Calculated properties

Crystal & Space group & System & Method & Lowest q = 0 optical phonon frequency ν$_{opt}$ (minus sign if imaginary) [1/cm] \\
\hline
ScPd2Ag & P4/mmm & - & HISS & 127.8 \\
ordered GaSe$_{0.5}$S$_{0.5}$ & P3m1, no. 156 & +1% [1-100] uniaxial strain & rVV10 & 20.78 \\